Within r2SCAN+rVV10, rubidium sodium lead selenide (RbNaPbSe2) (space group No. 12) is found to have a centre of gravity of the occupied Se 4p states with respect to the top of the valence band of -1.44 eV.

Pa2ICl8 (space group C2/m) was studied in r2SCAN+rVV10, where its centre of gravity of the occupied Cl 3p states with respect to the top of the valence band equals -3.74 eV.

RbYCdCl6 (space group P-31c) was studied in r2SCAN+rVV10, where its centre of gravity of the occupied Cl 3p states with respect to the top of the valence band equals -1.05 eV.

Ac2CuSbS5 (space group No. 36) was studied in r2SCAN, where its centre of gravity of the occupied Sb 5s states with respect to the top of the valence band equals -8.30 eV, its electron occupation of the 5p subshell per antimony atom equals 2.3, its electron occupation of the 3p subshell per sulfur atom equals 4.7 and its centre of gravity of the occupied S 3p states with respect to the top of the valence band equals -3.06 eV.